Calculated properties

[r²SCAN] YSiTe3, sheet: lattice parameter a = 7.302 Å, separation of the outermost nuclei along the surface normal = 3.853 Å
[r²SCAN] Mg4ScSe5 (I4/mmm, No. 139): lattice parameter a = 3.858 Å, cell length c = 27.63 Å, calculated density = 4.338 g/cm^3, mean nearest-neighbour (NN) spacing = 2.728 Å, smallest interatomic separation = 2.728 Å
[r²SCAN] Ge9Si7 (Cm), As substituting for Ge (site 8 of 9), 1 in 18: lattice parameter a = 13.03 Å, b-axis lattice constant = 3.963 Å, cell length c = 13.57 Å, average bond length at the dopant site (4 nearest neighbors) = 2.478 Å, change in average atomic volume = 0.101 %
[r²SCAN] monoclinic WO3 (P21/c, No. 14), Si(W) (site 2 of 2), 1-in-8 replacement: lattice parameter a = 7.417 Å, b-axis lattice constant = 7.294 Å, cell length c = 10.58 Å, average bond length at the dopant site (6 nearest neighbors) = 1.779 Å, change in average atomic volume = -4.267 %
[r²SCAN] ordered In0.2Al0.8P0.8Sb0.2 (Imm2, No. 44): lattice parameter a = 4.009 Å, b-axis lattice constant = 4.032 Å, cell length c = 28.46 Å, calculated density = 3.381 g/cm^3, mean nearest-neighbour (NN) spacing = 2.431 Å, average distance from In to its 4 nearest neighbors = 2.638 Å
[r²SCAN] Ti8N4O (P-4m2, No. 115): lattice parameter a = 4.191 Å, cell length c = 8.515 Å
[r²SCAN] ZnNi2Se4 (I41/amd, No. 141), In(Zn), 1-in-4 replacement: lattice parameter a = 7.278 Å, cell length c = 10.31 Å, average bond length at the dopant site (4 nearest neighbors) = 2.583 Å, change in average atomic volume = 2.661 %
[r²SCAN] MgNi4Sb (F-43m, No. 216), Ag(Mg), 1-in-4 replacement: lattice parameter a = 6.814 Å, average bond length at the dopant site (16 nearest neighbors) = 2.863 Å, change in average atomic volume = 0.322 %
[GGA-PBEsol] MnPt3Sb8 (R-3, No. 148) (remark: not the ground state): lattice parameter a = 9.143 Å, cell length c = 11.13 Å, calculated density = 9.983 g/cm^3, mean nearest-neighbour (NN) spacing = 2.656 Å, smallest interatomic separation = 2.641 Å
[HSE06] rhombohedral BaCN2, B(C), 1-in-12 replacement: lattice parameter a = 15.13 Å, cell length c = 7.427 Å, average bond length at the dopant site (2 nearest neighbors) = 1.327 Å, change in average atomic volume = 0.408 %
[r²SCAN] β-Ti3Au, Zn(Ti), 1-in-24 replacement: lattice parameter a = 5.083 Å, average bond length at the dopant site (14 nearest neighbors) = 2.950 Å, change in average atomic volume = -0.203 %
[r²SCAN] HfTiN (P3m1), O substituting for N, 1 in 9: lattice parameter a = 3.121 Å, cell length c = 4.964 Å, average bond length at the dopant site (6 nearest neighbors) = 2.216 Å, change in average atomic volume = -0.230 %
[r²SCAN] LiBr (F-43m), I substituting for Br, 1 in 27: lattice parameter a = 5.869 Å, average bond length at the dopant site (4 nearest neighbors) = 2.717 Å, change in average atomic volume = 1.113 %
[r²SCAN] Ta2CrC3 (P-3m1, No. 164), Hf(Cr), 1-in-8 replacement: lattice parameter a = 3.138 Å, cell length c = 15.02 Å, average bond length at the dopant site (6 nearest neighbors) = 2.239 Å, change in average atomic volume = 1.522 %
[r²SCAN] NbS (P-3m1), B substituting for S, 1 in 18: lattice parameter a = 3.289 Å, cell length c = 6.600 Å, average bond length at the dopant site (6 nearest neighbors) = 2.392 Å, change in average atomic volume = -0.951 %
[r²SCAN] Mn2CoAl (F-43m, No. 216), Pb(Al), 1-in-8 replacement (remark: doubtful: the run may have ended in a false, metastable or unconverged electronic or spin state): lattice parameter a = 5.958 Å, average bond length at the dopant site (8 nearest neighbors) = 2.680 Å, change in average atomic volume = 2.629 %